Simulation summary

Calculations on K2LaPuO4 (P2/m) with r2SCAN yield a volume of 18.0 Å3/atom.
Calculations on Ca2Zn2In (Cmmm) with r2SCAN yield a reflectivity at 450 nm of 44 %, a reflectivity at 550 nm of 51 %, a reflectivity at 633 nm of 65 % and a reflectivity at 650 nm of 69 %.
With r2SCAN, we obtain for Pd8Ag (I4/mmm) a CIELAB lightness L* of 86, an a* of 0.00, a CIELAB b* of 4 and a CIE 1976 a,b chroma of 4.
With r2SCAN, we obtain for Hf2MoAg (P4/mmm) a D(EF) of 0.73 per eV per atom.